Computed values

With PET-MAD-S 1.6 (machine-learned potential), we obtain for Ba2Rh2Zn in Immm (remark: without LO-TO splitting) a top optical phonon of 203 cm⁻¹.

Calculations on ordered TaZrS3Te0.5Se0.5 in Cm with hybrid DFT (HSE06) yield a density of states within about 0.4 eV of the Fermi level of 0.321 states/eV per atom.

Calculations on MoTlOCl4 in C2 (under uniaxial strain of +2% in the [001] direction) with TASK yield a net moment of 0.1 μB per atom.

Calculations on Tl2NbBr4I2 in I4/mmm with DFT-PBEsol yield a volume of 32 Å³ per atom.

Calculations on WTiMo2Te8 in Imm2 (-2.4% uniaxial strain along [010]) with optPBE-vdW yield a density of states within about 0.4 eV of the Fermi level of 0.412 states/eV per atom.

With DFT-PBEsol, we obtain for Rb2CuBr7 in I4/mmm a mean electron mass of 0.16 electron masses.

Calculations on NaCuBrI in P3m1 (on the lattice of AgCuBrI) with DFT (r2SCAN) yield a calculated smallest direct gap of 2.000 eV.

With DFT-PBEsol, we obtain for beta-CuCNS in P6_3mc an onset of strong absorption (10 per μm) of 3.066 eV, a reflectance at 589 nm of 20.19 %, a refractive index at 589 nm of 2.632, an extinction coefficient at 589 nm of 0.000, a refractive index at 193 nm of 1.883 and an extinction coefficient at 193 nm of 0.728.

Calculations on C24H28N2O4 in C2/c (P = 2 GPa) with SCC-DFTB+LJ (tight binding) yield a mean electron mass of 3.54 electron masses.

With DFT-PBEsol, we obtain for LuNiPb in P6_3mc a density of states within about 0.2 eV of the Fermi level of 0.699 states/eV per atom.

With DFT-PBEsol, we obtain for Ga2SiO5 in Pnma an energy of formation of -2.3 eV per atom.

Calculations on SbGaF6 in R-3 with RPA@r2SCAN yield an energy of formation of -2.5 eV per atom.

With DFT (r2SCAN), we obtain for CoMnO2F2 in Cmmm (keeping the CrMnO2F2 lattice) a net moment of 1.1 μB per atom.

Calculations on V4Ni3 in P6/mmm with MACE-MPA-0 (machine-learned potential) yield an energy of formation of -0.2 eV per atom.

Calculations on POBr3 in Pmn2_1 (keeping the POCl3 lattice) with DFT (LDA) yield a calculated smallest direct gap of 3.121 eV.

With hybrid DFT (HSE06), we obtain for ordered Cd0.5Mg0.375Zn0.125S0.25Te0.75 in Cm (+4.5% shear deformation between [010] and [100]) a calculated band gap of 1.8 eV.